First-principles data

Formula, Symmetry, System, Theory, Remark, Highest phonon wavenumber at q = 0 (without LO–TO splitting) [cm^-1]
A15 IrTi3, -, under biaxial strain of +1.2% in the (001) plane, DFT-r2SCAN, without LO-TO splitting, 334
trigonal K2O3Te, "P321, trigonal", -, MACE-MPA-0 (machine-learned potential), without LO-TO splitting, 722